First-principles data

Within r²SCAN ΔSCF on r²SCAN+rVV10 geometries, a surface Ga atom (bonded to 5 O; 4.4 Å below the adsorbate-free surface's top heavy atom) beside intact adsorbed MgCp2 on amorphous InGaZnO4 surface with OH at an areal density of 6.9 nm⁻² (θ = 0.86 nm⁻²) (remark: its lab check passed, but had no case like this; one small patch, and a learned potential made the glass; the surface is metastable, as it has a lower form; partly dissociated, with a bond stretched by over 18%; its calibration, in a metal, may not carry over; a bond of the surface opens) is found to have a core-level Ga 2p3/2 binding energy (from the vacuum level of the adsorbate-free surface, calibrated to one measured line) of 1121.96 eV.